Computed values

At the PET-OMat-S+D3(BJ) (machine-learned potential) level, W4S3Se5 in Cm, monoclinic ([010] axis strained uniaxially by -1.5%) shows a strain energy E_s of 2.678 meV atom⁻¹ and a longitudinal stress in uniaxial tension (+) or compression (−) of -3.054 GPa.
According to PBE, In3SbP2 in Cc, monoclinic has a mean atomic volume of 29.4 Å³ per atom.
At the PBE level, Au2AgSn in P-6m2, hexagonal (remark: doubtful: it includes the strain energy of another functional's geometry) shows a formation enthalpy of 0.00 eV/atom.
At the PBEsol level, V2CoIrSi8 in R3m shows a formation enthalpy of -0.35 eV/atom.
At the HSEsol level, Ba2CaOsO6 in Fm-3m, cubic shows a net spin moment of 0.20 μ_B/atom.
According to PBE, LaFe2P2 in I4/mmm has a mean atomic volume of 15.9 Å³ per atom.
According to PBE, AuBiSbCl in R3m (at 1 GPa) has a unit cell dimension a of 4.197 Å, a c-axis length of 26.21 Å, a volumetric mass density of 7.015 g/cm3, an average distance from each atom to its closest neighbor of 2.694 Å and an average nearest-neighbor distance at the 4-coordinate Au site of 2.664 Å.
At the HSE06 level, Ga2NP in P3m1 (on the lattice of Al2NP) shows a calculated band gap E_g of 0.00 eV.